DFT results

* tetragonal B<sub>4</sub>P<sub>2</sub>BiSb (P-4m2): HISS Debye temperature derived from elastic moduli 597.5 K
* tetragonal Co<sub>2</sub>Pd<sub>5</sub>Pt (I4/mmm): PET-OMat-S (machine-learned potential) Debye temperature derived from elastic moduli 321.6 K
* trigonal CaMg<sub>2</sub>P<sub>2</sub> (P-3m1): GGA-PBEsol Debye temperature derived from elastic moduli 510.3 K
* Ba2SnOS3 (Immm): GGA-PBEsol Debye temperature derived from elastic moduli 282.8 K
* rhombohedral ZnIn<sub>2</sub>HfO<sub>6</sub> (R3): GGA-PBEsol Debye temperature derived from elastic moduli 383.7 K
* triclinic RbTaSI<sub>3</sub>Cl (P1): r²SCAN Debye temperature derived from elastic moduli 101.6 K
* orthorhombic PbGeO<sub>4</sub> (Pnc2): GGA-PBEsol Debye temperature derived from elastic moduli 230.1 K
* AgCuCdGeS4 (I-4): GGA-PBEsol Debye temperature derived from elastic moduli 265.5 K